Compound & Space group & Case & Theory & Remark & Result \\
\hline
YAl3N4 & Cm & K on Y's site, an ordered alloy & r2SCAN with HSE06 band edges & an unsure finite-size correction; the host's gap may be too narrow & (3+/4+) defect level above the top of the valence band 0.38 eV; (3+/4+) defect level below the bottom of the conduction band 3.33 eV \\
amorphous In-Ga-Zn oxide (In:Ga:Zn = 2:1:3) & - & O atom (bonded to 1 In and 3 Zn at 1.94 to 2.19 Å), defect-free, quenched sample 6 & r2SCAN with semicore states & such values missed their lab check; a learned potential made the glass & nuclear quadrupole coupling constant C_Q of ¹⁷O 1.20 MHz \\